{"formula": "diamond-cubic germanium", "case": "diffusion of interstitial calcium, doubly positive", "xc": "RPA+ on HSE06's orbitals", "remark": "The program warned of gap_may_close", "Em (3D) [eV]": 1.44}
{"formula": "hexagonal boron nitride", "sg": "P63/mmc, no. 194", "case": "diffusion of interstitial lanthanum, triply positive", "xc": "r2SCAN meta-GGA", "energy barrier for migration within the (0 0 1) plane [eV]": 0.13}
{"formula": "4H-carborundum", "sg": "P63mc, no. 186", "case": "diffusion of interstitial hafnium, net charge +4", "xc": "HSE06 hybrid DFT", "energy barrier for migration within the (0 0 1) plane [eV]": 2.26}
{"formula": "ordered zinc-blende InGaAs2", "case": "diffusion of interstitial fluorine, singly negative", "xc": "CCSD(T) embedded in RPA+", "remark": "The lowest form's or the saddle's largest moves, in the smaller cell and then in HSE06, add up to over 0.8 Å, so HSE06's value is less sure; The program warned of gap_may_close; The region's orbitals weren't clearly set apart from the rest in both structures, so the two regions may not be alike; not checked against measurements", "(0 0 1) in-plane migration barrier [eV]": 0.68}
{"formula": "Rh2FeSb", "sg": "I4/mmm", "case": "Rh migration by the vacancy mechanism, path: the easiest", "xc": "r²SCAN on a learned potential's paths", "migration energy [eV]": 2.08}
{"formula": "Sr2Cu3O5", "sg": "Cmmm", "case": "O migration by the vacancy mechanism, charge: -2, path: the easiest", "xc": "r²SCAN on a learned potential's paths", "migration energy [eV]": 1.00}
{"formula": "zinc-blende ZnTe", "case": "zinc-vacancy-assisted migration of zinc-site cadmium, doubly negative", "xc": "RPA+ on r²SCAN's orbitals", "remark": "this method missed its lab check", "Em (3D) [eV]": 1.34}
{"formula": "TiO2", "case": "Mg migration by the interstitial mechanism, rutile, charge +2", "xc": "r2SCAN meta-GGA", "remark": "this method missed its lab check", "diffusion barrier along [0 0 1] [eV]": 0.38}
{"formula": "FeNi3", "sg": "I4/mmm, no. 139", "case": "migration of the nickel vacancy, path: the easiest", "xc": "r²SCAN on a learned potential's paths", "migration energy [eV]": 1.47}
{"formula": "zinc-blende ZnSe", "case": "diffusion of interstitial magnesium, doubly positive", "xc": "HSE06 hybrid DFT", "remark": "this method missed its lab check", "Em (3D) [eV]": 0.81}
{"formula": "zinc-blende gallium(III) phosphide", "case": "diffusion of interstitial carbon, doubly positive", "xc": "RPA+ on r²SCAN's orbitals", "remark": "r2SCAN's gap at that k-point is only 0.47 eV in one structure, and the RPA is unsure at small gaps", "Em (3D) [eV]": 1.13}
{"formula": "zircon-type ZrSiO4", "case": "diffusion of interstitial chlorine, singly negative", "xc": "RPA+ on r²SCAN's orbitals", "remark": "In r2SCAN a form with the displaced host atom further from the guest, or the host further rearranged, lies up to 0.5 eV below the lowest compact form; this method missed its lab check", "diffusion barrier along [0 0 1] [eV]": 0.05}
{"formula": "GeO2", "case": "Ge migration by the vacancy mechanism, rutile, charge -4", "xc": "CCSD(T) embedded in RPA+", "remark": "not checked against measurements", "activation energy for one nearest-neighbor hop (2.87 Å) [eV]": 2.04}
{"formula": "zinc-blende cadmium(II) telluride", "case": "diffusion of interstitial manganese, doubly positive, unpaired electrons: 5", "xc": "RPA+ on r²SCAN's orbitals", "remark": "The lowest form's or the saddle's largest moves, in the smaller cell and then in HSE06, add up to over 0.8 Å, so HSE06's value is less sure; this method missed its lab check", "Em (3D) [eV]": 0.57}
{"formula": "zinc-blende aluminium arsenide", "sg": "F-43m, no. 216", "case": "aluminum-vacancy-assisted migration of aluminum-site zinc, net charge -4", "xc": "HSE06 hybrid DFT", "remark": "The guest and the vacancy have formal charges of one sign, so they may repel, and be kept together only by the definition", "Em (3D) [eV]": 1.76, "highest TS energy among impurity hops [eV]": 1.45}
{"formula": "ilmenite-type ZnTiO3", "sg": "R-3", "case": "Zn migration by the interstitial mechanism, charge: 2, path: the easiest", "xc": "r²SCAN on a learned potential's paths", "migration energy [eV]": 1.23}
{"formula": "diamond-cubic elemental silicon", "case": "silicon-vacancy-assisted migration of silicon-site bismuth, singly negative, unpaired electrons: 2", "xc": "HSE06 hybrid DFT", "remark": "If the spin changes on the way, to 0 unpaired electrons, the barrier in r2SCAN could be as low as 1.65 eV; If the spin changes on the way, to 0 unpaired electrons, the barrier in HSE06 could be as low as 1.52 eV; this method missed its lab check", "Em (3D) [eV]": 1.90}
{"formula": "rock-salt magnesia", "sg": "Fm-3m, no. 225", "case": "diffusion of interstitial chromium, singly positive, unpaired electrons: 5", "xc": "HSE06 hybrid DFT", "Em (3D) [eV]": 0.37}
{"formula": "bulk 2H-tungsten disulphide", "sg": "P63/mmc, no. 194", "case": "diffusion of interstitial antimony, net charge 0, unpaired electrons: 1", "xc": "HSE06 hybrid DFT", "remark": "r2SCAN's barrier changed by -0.34 eV from the smaller supercell to the larger, so it may not be converged in the cell's size", "energy barrier for migration within the (0 0 1) plane [eV]": 0.71}
{"formula": "wurtzite zinc(II) oxide", "case": "diffusion of interstitial indium, triply positive", "xc": "RPA+ on HSE06's orbitals", "remark": "r2SCAN's barrier changed by +0.34 eV from the smaller supercell to the larger, so it may not be converged in the cell's size; this method missed its lab check", "(0 0 1) in-plane migration barrier [eV]": 1.52}
{"formula": "monoclinic zirconium oxide", "sg": "P21/c, no. 14", "case": "diffusion of interstitial vanadium, doubly positive, unpaired electrons: 3", "xc": "r2SCAN meta-GGA", "migration energy barrier along the [1 0 1] direction [eV]": 2.31, "upper bound on the 3D migration barrier [eV]": 2.68}
{"formula": "zinc-blende gallium(III) arsenide", "case": "diffusion of interstitial manganese, singly positive, unpaired electrons: 4", "xc": "HSE06 hybrid DFT", "Em (3D) [eV]": 0.33}
{"formula": "θ-aluminium oxide", "case": "diffusion of interstitial zinc, net charge 0", "xc": "RPA+ on HSE06's orbitals", "remark": "this method missed its lab check", "diffusion barrier along [0 1 0] [eV]": 0.55}
{"formula": "Bi2OSe2", "sg": "P4/nmm, no. 129", "case": "migration of the oxygen vacancy, ion charge: -2, path: the easiest", "xc": "HSE06 on a learned potential's paths", "migration energy [eV]": 0.40}